Simulation summary

Ta vacancy in Al3Ta (I4/mmm) (D022 structure) was studied in r²SCAN (remark: not checked against measurements; a lower path may exist), where its activation volume of migration in the basal plane equals 4.2 Å³, its Vineyard attempt frequency in the basal plane equals 250 THz and its magnitude of the imaginary frequency at the saddle point for basal-plane migration equals 1.5 THz.
Within r²SCAN, a Zn atom (bonded to 4 O; 3.29 Å from the defect) at interstitial H (charge -1; as H on metal; nearest metals In at 1.8 Å, In at 2.5 Å, In at 2.9 Å, In at 3.2 Å and Zn at 3.3 Å) in amorphous mixed oxide of indium, gallium and zinc in the atomic proportions 2:1:3 (remark: not checked against measurements; a learned potential made the glass; usually not the lowest form at this charge; without the cell's charged background, about 0.2 eV higher per unit of positive charge; with the core hole its sign may differ) is found to have a ΔE_B(Zn 1s, initial state) with respect to the pristine-film Zn average of -0.20 eV and an initial-state chemical shift of the Zn 1s XPS binding energy from the same atom's defect-free value of 0.05 eV.
one Li atom on free-standing monolayer 1T-TiS2 with one S vacancy in the upper face was studied in RPBE on r2SCAN+rVV10 geometries (remark: the same calculation in r2SCAN+rVV10 missed its lab check), where its binding energy at the global-minimum site with respect to the free atom, positive if bound equals 3.10 eV, its ΔE_TS for atom permeation, referenced to the gas-phase atom equals -0.95 eV, its most favourable site energy, adatom on the perfect sheet taken as zero equals 0.07 eV and its ΔE_TS for passing through the sheet (ref. adatom on pristine sheet) equals 2.22 eV.
the reaction CH3NC(CH3)NCH* → CH3NC(CH3)NC* + H* on Ir(111) was studied in rev-vdW-DF2 (remark: this method missed its lab check), where its transition-state energy relative to the adsorbed reactant equals 0.82 eV.
Within BEEF-vdW on rescaled rev-vdW-DF2 geometries, Ge-doped Ru(0001) (one substitutional dopant, site 4.2 Å below the surface) (remark: the same calculation in rev-vdW-DF2 missed its lab check on pure metals) is found to have a substitution energy E_sub (Ge on the Ru site, elemental solid reference states) of 0.24 eV.
the electron-impact fragmentation of SnF₃Br gas into the cation SnF₂Br⁺ and the atomic anion F⁻ was studied in B2GP-PLYP-D3(BJ)//ωB97X-D3(BJ) (remark: not checked against measurements), where its thermodynamic threshold energy at 0 K equals 10.45 eV.
the reaction HCOOH* → COOH* + H* on Mo(110) precovered with 5.3 Cl per nm² (1.12 nm² cell) was studied in harmonic transition-state theory on rev-vdW-DF2 (remark: this method missed its lab check on clean surfaces' barriers; the barrier may be too high, as the path starts above the reactants' lowest state; the layer rearranges into a higher form than its reference, and a lower one may exist; any barrier to entering the layer is left out), where its log10 of the reactive sticking coefficient at 300 °C, neglecting site blocking by the layer equals 0.0.
Within transition-state theory on RPBE//r2SCAN+rVV10, the reaction SiH2Cl2(g) → SiH2Cl* + Cl* (dissociative adsorption) at the two atoms of one dimer (bare Si and bare Si) on H-passivated Si(001)-2×1, except at the reaction site, with a single subsurface Sb atom just below that site (surface cell area 2.36 nm²) (remark: r2SCAN+rVV10 missed its lab check on barriers) is found to have a log10 r (r in s⁻¹ per free site), from the gas phase at 1 Torr and 400 °C of -4.6, a log10 r (r in s⁻¹ per free site), from the gas phase at 1 Torr and 600 °C of -3.2, a log10 r (r in s⁻¹ per free site), from the gas phase at 1 Torr and 800 °C of -2.3 and a log10 r (r in s⁻¹ per free site), from the gas phase at 1 Torr and 1000 °C of -1.6.
Within r2SCAN+rVV10, the reaction RuCpEt(CO)2 → C9H9O2Ru* + H* (by C-H scission; RuCpEt(CO)2 = dicarbonyl(cyclopentadienyl)(ethyl)ruthenium) on bare Pt(111) (1.07 nm² cell) (remark: its electronic state is in doubt) is found to have a d_TS(C–H) of the bond cleaved in the reaction of 1.48 Å, a TS imaginary frequency (lower bound) of 834 cm-1 and a zero-point energy correction to the transition-state energy relative to the separated reactants of -0.19 eV.
Within transition-state theory on ωB97M(2)//PBE0-D3(BJ), the gas-phase reaction ZnCl(OMe) → ZnHCl + HCHO (remark: not checked against measurements) is found to have a log10 of the high-pressure-limit unimolecular rate constant k∞ in s⁻¹ at 200 °C of -5.0, a log10 of the high-pressure-limit unimolecular rate constant k∞ in s⁻¹ at 300 °C of -1.8 and a log10 of the high-pressure-limit unimolecular rate constant k∞ in s⁻¹ at 400 °C of 0.5.
the gas-phase dissociative ionization e⁻ + GaBr3(SMe2) → GaBr2(SMe2)⁺ + Br + 2 e⁻ was studied in ωB97M-V//ωB97X-D3(BJ) (remark: not checked against measurements), where its thermodynamic threshold energy at 0 K equals 10.06 eV.
One CO2 molecule in hydrogenated amorphous silicon carbonitride (SiCN:H) with 39% H (modelled as Si36N22C28H54) (at one cell's lowest site, centred 2.84 Å from the nearest atom of the undisturbed glass, closest contact O to H 2.66 Å, at rest) was studied in r2SCAN+rVV10 (remark: the glass is a bond-switching model; for the intact gas, which may also react with the glass), where its net Bader charge on the molecule equals -0.03 e, its r_max (longest bond in the molecule) equals 1.170 Å, its maximum displacement magnitude among the glass matrix atoms equals 0.08 Å and its glass deformation energy E_def equals 0.00 eV.
Within PBE0-D3(BJ), gaseous Ti(NEt2)(OMe)3 is found to have a dipole moment of the molecule, μ of 0.69 D, an E(HOMO) of -6.17 eV, a theoretical E_LUMO − E_HOMO of 5.63 eV, a zero-point vibrational correction of 691.3 kJ mol⁻¹, an entropy at 298 K and standard pressure of 606 J/(mol K) and a harmonic frequency of the strongest IR band of 1193 cm-1.
the reaction Si2H6* → 2 SiH3* on Si-terminated CoSi2(111) was studied in RPBE//rev-vdW-DF2 (remark: an adsorbed state has a lower form, perhaps behind a barrier; the reactant is unbound in this method, so this means little), where its transition-state energy relative to the adsorbed reactant equals 0.98 eV.
Within r2SCAN+rVV10, Ti (single atom) / free-standing pristine hexagonal SiO₂ bilayer (remark: not checked against measurements) is found to have a barrier to cross the sheet from its landing position of 0.53 eV.
gaseous In(NEtMe)3 was studied in PBE0-D3(BJ), where its dipole moment of the molecule, μ equals 0.89 D, its E(HOMO) equals -5.50 eV, its theoretical E_LUMO − E_HOMO equals 4.99 eV, its zero-point vibrational correction equals 863.5 kJ mol⁻¹, its entropy at 298 K and standard pressure equals 602 J/(mol K) and its harmonic frequency of the strongest IR band equals 2949 cm-1.
Within r²SCAN, an As atom occupying a N lattice site (AsN) in beta-N₄Si₃ (charge 0, on the N site with 3 Si at 1.73 to 1.74 Å, atom: As with 3 Si at 2.16 to 2.19 Å and 2 N at 2.78 to 2.79 Å, part of the defect) is found to have an As Bader charge q (ground state) of -1.64 e.
the gas-phase reaction Zr(N(CH3)2)4 → Zr(N(CH3)2)3 + N(CH3)2 was studied in a collision-limit estimate on ωB97M(2)//PBE0-D3(BJ) with Lindemann falloff (remark: not checked against measurements), where its log10 of the upper-bound first-order rate constant (s⁻¹) at 300 °C under 100 Pa of N₂ equals -14.9.
The reaction Si-H + HF → Si-F + H2 of one molecule with one Si-H bond in a-SiCN:H (21 at.% H, Si₄₆N₃₂C₂₆H₂₈) (at one 1.49 Å Si–H bond selected for a low transition-state energy, attacked Si coordinated by 1 H, 1 N and 2 C, leaving H by 1 Si) was studied in r2SCAN+rVV10 (remark: this method missed its lab check on reaction energies; the glass is a bond-switching model; other bonds change too; this glass's gap and easiest reactions may be those of defects), where its reaction energy (relative to the gas-phase molecule and pristine glass, by-product in the gas phase, negative if exothermic) equals -1.64 eV.
Within rev-vdW-DF2, CHCHCHCHCC adsorbed on Cu(111) (remark: this method missed its lab check) is found to have a ΔE_form (ref. CH₄(g) and H₂(g)) of 9.09 eV.
wurtzite AlN alloyed with Zn and Zr at 8.33% and 8.33% of the cation sites, respectively ((0001) film, -2% biaxial strain, one Al₄₀Zn₄Zr₄N₄₈ SQS) was studied in GGA-PBEsol (remark: not checked against measurements), where its κ_⊥ (static, perpendicular to c, fixed strain) equals 9.17 and its static dielectric constant along c at fixed strain equals 11.93.
Cr on Ge's site in diamond-cubic Ge (Fd-3m) (in its lowest form at each charge) was studied in HSE, where its triply degenerate eigenvalue of the elastic dipole tensor (q = 0, > 0 for dilatation of the crystal) equals 1.7 eV.
NbAl3 (I4/mmm) (D022 structure) was studied in r²SCAN, where its a-axis lattice constant equals 3.832 Å and its length of lattice vector c equals 8.572 Å.
Within transition-state theory with Eckart tunneling on ωB97M-V//ωB97X-D3(BJ), the gas-phase formation of SiHBr₃ and BH₂Br from SiBr₄ and BH₃ via ligand exchange (remark: not checked against measurements) is found to have a log10 of the bimolecular rate constant in cm³/(molecule·s) at 100 °C (high-pressure limit) of -21.7, a log10 of the bimolecular rate constant in cm³/(molecule·s) at 200 °C (high-pressure limit) of -19.8, a log10 of the bimolecular rate constant in cm³/(molecule·s) at 300 °C (high-pressure limit) of -18.6 and a log10 of the bimolecular rate constant in cm³/(molecule·s) at 400 °C (high-pressure limit) of -17.7.
A Zn atom (bonded to 4 O; 2.80 Å from the defect) at an O vacancy holding two H (charge 0; as two H on metals; the missing O was bonded to 1 Ga and 3 Zn; nearest metals Zn at 1.6 Å, Ga at 1.9 Å, Zn at 1.9 Å, Zn at 3.0 Å and Zn at 3.2 Å) in amorphous GaZnO_x (Ga/Zn = 1/2) was studied in r²SCAN (remark: not checked against measurements; a learned potential made the glass; with the core hole its sign may differ), where its ΔE_B(Zn 1s, initial state) with respect to the pristine-film Zn average equals -0.39 eV and its initial-state chemical shift of the Zn 1s XPS binding energy from the same atom's defect-free value equals -0.14 eV.
the sublimation Zn2(C10H24N3O)2(Me)2(s) → Zn2(C10H24N3O)2(Me)2(g) (C10H24N3O has SMILES CN(C)CC([O-])(CN(C)C)CN(C)C) (molecular crystal, SG P21/c, 2 f.u./primitive cell) was studied in rev-vdW-DF2 (remark: this method missed its lab check on differences between like compounds), where its zero-point energy contribution to the sublimation enthalpy equals -3.8 kJ mol⁻¹.
a free-standing (001) film of 4 cation layers cut from monoclinic (P21/c) ZrO2 (with 2 H2O taken up on each face per 27 Å² cell) was studied in PBEsol on r2SCAN+rVV10 geometries (remark: not checked against measurements), where its E − E_ref (ref.: bulk monoclinic P21/c with isolated H₂O at 0 K) equals -56.3 meV per cation.
Within HSE, a F–Zn defect pair (Fᵢ–Zn_Si) in diamond cubic Si (Fd3̄m) (charge +1, spin 1, about Cs symmetry, nucleus: Si with 3 Si at 2.32 to 2.34 Å and 1 Zn at 2.44 Å, with the most spin) (remark: the ground state is unsure; not fully relaxed; sensitive to the k-mesh; the isotropic part lacks core polarization) is found to have an isotropic hyperfine interaction with the ²⁹Si nucleus of -23.5 MHz and a b(²⁹Si) (A∥ = a + 2b) of -17.6 MHz.
Within rev-vdW-DF2, Al(hfac)(CH3) adsorbed on Rh(111) (hfac: hexafluoroacetylacetonate) is found to have a shortest interfacial Al–Rh bond, adsorbate Al to surface Rh of 2.61 Å, a shortest interfacial O–Rh bond, adsorbate O to surface Rh of 2.15 Å, a shortest interfacial C–Rh bond, adsorbate C to surface Rh of 2.14 Å, an Al–C bond length in the adsorbate of 1.95 Å, a longest Al–O bond in the adsorbed species of 1.86 Å and a longest O–C bond in the adsorbed species of 1.40 Å.
A Ga atom (neighbours O at 1.88, 1.88, 1.89, 1.94 and 2.20 Å; nearest metal Ga at 3.05 Å; 3.13 Å from the defect) at interstitial H (charge +1; as a hydroxyl; nearest metals Ga at 2.3 Å, Ga at 2.4 Å, Ga at 2.5 Å, Ga at 2.7 Å and Ga at 3.1 Å) in Ga₂O₃ (amorphous) was studied in LAK ΔSCF on r2SCAN geometries (remark: not checked against measurements; a learned potential made the glass; without the cell's charged background, about 0.2 eV higher per unit of positive charge), where its XPS chemical shift ΔE_b of the Ga 2p level relative to its mean in the defect-free film equals 0.10 eV.
Within HSE06 on r2SCAN geometries (VASP), vacancy on the P sublattice at the (111) intrinsic SF in cubic GaP (F4̄3m) (charge state +1, relative to its bulk site on the lower-energy side of the polar fault) (remark: not checked against measurements; a lower structure may be missing; uncertain by about 0.005 eV from the potential step across the fault) is found to have a site energy E_site in hexagonal (ABA) stacking at a distance of 0.4 Å from the central plane of the fault in the anion-face direction of -0.079 eV and an E_seg (hexagonal stacking, 2.8 Å from the fault midplane toward the cation face) of -0.015 eV.
A N atom occupying an O lattice site (NO) in tetragonal BaO₃Ti (P4mm) (substitutional on Wyckoff letter c (multiplicity 2), titanium coordination number 2, mean neighbour distance 1.99 Å) was studied in DD-RSH-CAM (remark: the perfect host is probably unstable at 0 K; this method missed its lab check), where its transition level (2+/−) above E_v equals 2.16 eV and its transition level (2+/−) below E_c equals 2.20 eV.